Calculated properties

nitrogen substituting for oxygen in amorphous InGaZnO<sub>4</sub> (O site originally coordinated by two Ga at 1.83 and 1.85 Å and one Zn at 1.96 Å) was studied in HSE06 (relaxed in HSE06) (remark: a learned potential made the glass; not checked against measurements, and a related check on crystals missed; one site in one model), where its effective U of the defect equals 0.80 eV.